DFT results

compound, space group, system, functional, remark, result
monoclinic C6H9N3S2, "P21, No. 4", +3% biaxial strain in the (001) plane, HSE06+D3(BJ), doubtful, harmonic mean of the directional hole effective masses 3.363 m₀
cubic ScAgLi2, "Fm-3m, No. 225", -, RPA@r²SCAN, doubtful: it includes the strain energy of another functional's geometry, formation enthalpy 0.08 eV atom⁻¹
rhombohedral La2PbI2, "R-3m, No. 166", -0.5% biaxial strain in the (001) plane, M05-2X, -, calculated smallest direct gap 3.032 eV; median energy of optical excitations 6.032 eV
Ag3VS3Te, R3m, -, PBEsol, doubtful, static εr 7.7